DFT results

A surface O atom (bonded to 3 Sn; 1.3 Å below the surface's top heavy atom; one of 12 alike) of bare SnO2 rutile (110) surface was studied in r²SCAN ΔSCF on r²SCAN+rVV10 geometries (remark: its lab check passed, but had no case like this), where its core-level O 1s binding energy (from the vacuum level, calibrated to one measured line) equals 537.41 eV, its core-level O 1s binding-energy shift (relative to the substrate's own line) equals 0.47 eV, its initial-state part of the O 1s shift (relative to the substrate's own line) equals 0.48 eV and its final-state (screening) part of the O 1s shift (relative to the substrate's own line) equals -0.01 eV. A surface O atom (bonded to H and Si, and to Hf of the adsorbate; donating an H bond to O; level with the adsorbate-free surface's top heavy atom) beside the adsorbed product of the step Ge-O-H* + HfCl4 → Ge-O-HfCl3* + HCl (earlier: GeCl4 binds at O-H and loses Cl as HCl, then H2O replaces the grafted group's Cl with OH, releasing HCl (three times)) on silanol-terminated SiO2 (α-cristobalite, (101) face) with 4.9 single ≡Si–OH sites per nm² (adsorption density 0.61 nm⁻²) was studied in r²SCAN ΔSCF on r²SCAN+rVV10 geometries (remark: its lab check passed, but had no case like this; the product may have lower forms), where its core-level O 1s binding energy (from the vacuum level of the adsorbate-free surface, calibrated to one measured line) equals 539.56 eV, its core-level O 1s binding-energy shift (relative to the substrate's own line) equals 1.58 eV, its initial-state part of the O 1s shift (relative to the substrate's own line) equals 1.61 eV and its final-state (screening) part of the O 1s shift (relative to the substrate's own line) equals -0.03 eV. An O atom (bonded to C, and to Ru of the surface; one of 3 alike) of intact adsorbed Mo(CO)6 on bare RuAl(110) surface (adsorption density 1.00 nm⁻²) was studied in r²SCAN ΔSCF on r²SCAN+rVV10 geometries (remark: its lab check passed, but had no case like this; at best metastable, as a reacted form is lower), where its core-level O 1s binding energy (from the Fermi level, calibrated to one measured line) equals 531.03 eV. A surface O atom (bonded to 3 Hf, and to Mo of the adsorbate; 1.1 Å below the adsorbate-free surface's top heavy atom) beside intact adsorbed MoF6 on hydroxylated monoclinic HfO2(-111), with 2.3 terminal OH and 2.3 bridging OH per nm² (coverage 0.76 per nm²) was studied in r²SCAN ΔSCF on r²SCAN+rVV10 geometries (remark: its lab check passed, but had no case like this; partly dissociated, with a bond stretched by over 18%), where its core-level O 1s binding energy (from the vacuum level of the adsorbate-free surface, calibrated to one measured line) equals 536.05 eV, its core-level O 1s binding-energy shift (relative to the substrate's own line) equals 0.84 eV, its initial-state part of the O 1s shift (relative to the substrate's own line) equals 0.94 eV and its final-state (screening) part of the O 1s shift (relative to the substrate's own line) equals -0.10 eV. Within r²SCAN ΔSCF on r²SCAN+rVV10 geometries, a surface O atom (bonded to 2 Zn, and to Si of the adsorbate; accepting an H bond from O; 0.8 Å below the adsorbate-free surface's top heavy atom) beside intact adsorbed SiF4 on amorphous InGaZnO4 with a surface OH density of 6.9 nm⁻² (adsorption density 0.86 nm⁻²) (remark: its lab check passed, but had no case like this; one small patch, and a learned potential made the glass; the surface is metastable, as it has a lower form; a bond of the surface opens) is found to have a core-level O 1s binding energy (from the vacuum level of the adsorbate-free surface, calibrated to one measured line) of 536.26 eV, a core-level O 1s binding-energy shift (relative to the substrate's own line) of 1.72 eV, an initial-state part of the O 1s shift (relative to the substrate's own line) of 0.66 eV and a final-state (screening) part of the O 1s shift (relative to the substrate's own line) of 1.06 eV. A surface O atom (bonded to 2 Al, and to Si of the adsorbate; 2.1 Å below the adsorbate-free surface's top heavy atom) beside reacted SiF4 (split into F3Si (on Al, F and O) and F (on Al)) on am-Al2O3 with a surface F concentration of 7.2 at./nm² (adsorption density 0.90 nm⁻²) was studied in r²SCAN ΔSCF on r²SCAN+rVV10 geometries (remark: its lab check passed, but had no case like this; one small patch, and a learned potential made the glass; the surface is metastable, as it has a lower form; other products may be lower), where its core-level O 1s binding energy (from the vacuum level of the adsorbate-free surface, calibrated to one measured line) equals 539.16 eV, its core-level O 1s binding-energy shift (relative to the substrate's own line) equals 1.44 eV, its initial-state part of the O 1s shift (relative to the substrate's own line) equals 0.93 eV and its final-state (screening) part of the O 1s shift (relative to the substrate's own line) equals 0.51 eV. Within LAK ΔSCF on r²SCAN geometries, an O atom (bonded to 2 Hf at 2.14 to 2.29 Å and 3 Ti at 2.17 to 2.47 Å; 1.5 Å outside the electrode's outer plane that the polarization points towards) in a stack of orthorhombic Hf0.5Zr0.5O2 between TiN(111) electrodes with 5.6 more O per nm² (remark: atoms' shifts narrowly missed their lab check; one small model of the interface; the oxide has a head-to-head domain wall; the oxide's binding energies are probably too high) is found to have a core-level O 1s binding energy (from the Fermi level, calibrated to one measured line) of 531.81 eV. An O atom (bonded to 3 Al at 1.77 to 1.92 Å; 2.7 Å from the defect's centre; 3.8 Å into the amorphous Al2O3 from the electrode's outer plane) at H on O's site (1.8 Å into the amorphous Al2O3 from the electrode's outer plane) in a stack of TiN(001)–amorphous Al2O3–TiN(001) junction with O added at an areal density of 5.2 nm⁻² was studied in PBEsol ΔSCF on r²SCAN geometries (remark: atoms' shifts narrowly missed their lab check; one small model of the interface; the stack has a lower, rebuilt form; the oxide's binding energies are probably too high), where its core-level O 1s binding energy (from the Fermi level, calibrated to one measured line) equals 531.19 eV. Within r²SCAN ΔSCF on r²SCAN+rVV10 geometries, a surface O atom (bonded to 2 Ru, and to C of the adsorbate; 0.5 Å above the adsorbate-free surface's top heavy atom) beside intact adsorbed hexafluorobutadiene on Ru(0001) with a quarter monolayer of atomic oxygen adsorbed at hcp hollows in a (2×2) arrangement (adsorption density 0.99 nm⁻²) (remark: its lab check passed, but had no case like this; at best metastable, as a reacted form is lower; a bond of the surface opens) is found to have a core-level O 1s binding energy (from the Fermi level, calibrated to one measured line) of 531.19 eV. An O atom (bonded to C, and to 2 Mo of the surface) of intact adsorbed benzaldehyde on Mo(110)-(2×1)-O (θ = 1/2, 3-fold hollow sites) (adsorption density 0.89 nm⁻²) was studied in RPBE ΔSCF on r²SCAN+rVV10 geometries (remark: its lab check passed, but had no case like this), where its core-level O 1s binding energy (from the Fermi level, calibrated to one measured line) equals 530.91 eV. A surface O atom (bonded to H and 3 Mg; level with the surface's top heavy atom; one of 12 alike) of hydroxyl-covered MgO(111) bearing 13.1 bridge-bonded OH per nm² was studied in HSE06 ΔSCF on r²SCAN+rVV10 geometries, where its core-level O 1s binding energy (from the vacuum level, calibrated to one measured line) equals 534.29 eV and its core-level O 1s binding-energy shift (relative to the substrate's own line) equals 2.20 eV. A surface O atom (bonded to H and 2 Zr; 0.1 Å above the adsorbate-free surface's top heavy atom) beside reacted H2O2 (split into HO2 (on Zr) and H (on O)) on pristine (-111) facet of m-ZrO2 (adsorption density 0.75 nm⁻²) was studied in HSE06 ΔSCF on r²SCAN+rVV10 geometries (remark: its lab check passed, but had no case like this; other products may be lower), where its core-level O 1s binding energy (from the vacuum level of the adsorbate-free surface, calibrated to one measured line) equals 536.84 eV and its core-level O 1s binding-energy shift (relative to the substrate's own line) equals 1.66 eV. An O atom (bonded to C, and to Rh of the surface; one of 3 alike) of intact adsorbed dicobalt hexacarbonyl tert-butylacetylene on bare Rh(111) (coverage 1.01 per nm²) was studied in RPBE ΔSCF on r²SCAN+rVV10 geometries (remark: its lab check passed, but had no case like this; at best metastable, as a reacted form is lower), where its core-level O 1s binding energy (from the Fermi level, calibrated to one measured line) equals 530.78 eV. Within RPBE ΔSCF on r²SCAN+rVV10 geometries, an O atom (bonded to C and Sn; one of 4 alike) of gaseous tetramethoxotin (Sn(OMe)4) (isolated, in vacuum) is found to have a core-level O 1s binding energy (from the vacuum level, calibrated to one measured line) of 537.26 eV and a core-level O 1s binding-energy shift (relative to O bonded to 2 H in gaseous H2O) of -2.64 eV. Within PBEsol ΔSCF on r²SCAN+rVV10 geometries, a surface O atom (bonded to Zn, and to Mo of the adsorbate; accepting an H bond from O; 0.6 Å above the adsorbate-free surface's top heavy atom) beside intact adsorbed MoO2Cl2 on hydroxylated wz-ZnO(0001) (5.6 μ-OH nm⁻²) (adsorption density 0.92 nm⁻²) (remark: its lab check passed, but had no case like this; the slab has an unscreened polarization field; partly dissociated, with a bond stretched by over 18%; the slab's own field lowers the top's lines by roughly 0.2 eV against the substrate's; a bond of the surface opens) is found to have a core-level O 1s binding energy (from the vacuum level of the adsorbate-free surface, calibrated to one measured line) of 534.06 eV and a core-level O 1s binding-energy shift (relative to the substrate's own line) of 0.53 eV. Within RPBE ΔSCF on r²SCAN+rVV10 geometries, an O atom (bonded to C, and to Ti of the surface) of intact adsorbed HCOOH on bare TiN(100) surface (adsorption density 0.86 nm⁻²) (remark: its lab check passed, but had no case like this; at best metastable, as a reacted form is lower) is found to have a core-level O 1s binding energy (from the Fermi level, calibrated to one measured line) of 532.47 eV.